| Crystal | Case | Functional | Remark | Ga 2p3/2 BE (vs. E_vac of the adsorbate-free surface, one-point calibration to experiment) [eV] |
|---|---|---|---|---|
| bare (010) β-Ga2O3 | surface Ga atom (bonded to 3 O, and to Cl of the adsorbate; 0.1 Å below the adsorbate-free surface's top heavy atom; Ga-O 1.81 to 1.87 Å, Ga-adsorbate Cl 2.31 Å) beside reacted SiMe3Cl (split into C3H9Si (on O) and Cl (on Ga)), surface coverage 0.73 nm⁻² | HSE06 ΔSCF on r2SCAN+rVV10 geometries | its lab check passed, but had no case like this; the surface is metastable, as it has a lower form; its calibration, in a metal, may not carry over; other products may be lower | 1124.10 |